Calculated properties

We ran PBEsol ΔSCF on r2SCAN+rVV10 geometries on a surface Hf atom (bonded to 6 O, and to F of the adsorbate; 1.2 Å below the adsorbate-free surface's top heavy atom) beside intact adsorbed hexafluorobutadiene on clean (001) face of HfO2 in the monoclinic phase (coverage = 0.95/nm2) (remark: its lab check passed, but had no case like this; the surface is metastable, as it has a lower form; its calibration, in a metal, may not carry over; at best metastable, as a reacted form is lower; a bond of the surface opens; less sure for a transition metal in a compound) and found that its core-level Hf 4f7/2 binding energy (from the vacuum level of the adsorbate-free surface, calibrated to one measured line) is 22.01 eV.